DFT results

Q: What does AM05 give for ordered Ba0.75Sr0.25O (Amm2) (remark: doubtful: the cell and its end members may not have kept one structure)?
A: The mixing enthalpy with respect to P42/mnm BaO and P42/mnm SrO is 7.996 meV per atom.